Calculated properties

formula  symmetry  theory  result
BaCuSnSb  Cmcm  r2SCAN+rVV10  modulus of the antimony nuclear quadrupole coupling e²Qq/h 444 MHz; highest NQR transition frequency for Sb 118 MHz
VMnAs2  Pnnm  r²SCAN  modulus of the manganese nuclear quadrupole coupling e²Qq/h 29.1 MHz; highest NQR transition frequency for Mn 8.40 MHz; EFG Vzz (As) -7.74 ×10²¹ V/m²; quadrupole asymmetry parameter for arsenic 0.77; modulus of the arsenic nuclear quadrupole coupling e²Qq/h 58.2 MHz; highest NQR transition frequency for As 31.9 MHz
Rb2LiInBi2  Ibam  r2SCAN+rVV10  modulus of the lithium nuclear quadrupole coupling e²Qq/h 0.050 MHz; highest NQR transition frequency for Li 0.027 MHz; EFG Vzz (In) 3.28 ×10²¹ V/m²; quadrupole asymmetry parameter for indium 0.00; modulus of the indium nuclear quadrupole coupling e²Qq/h 61.3 MHz; highest NQR transition frequency for In 10.2 MHz
Sr2Mg15Zn2  R-3m  r²SCAN  modulus of the zinc nuclear quadrupole coupling e²Qq/h 3.54 MHz; highest NQR transition frequency for Zn 1.06 MHz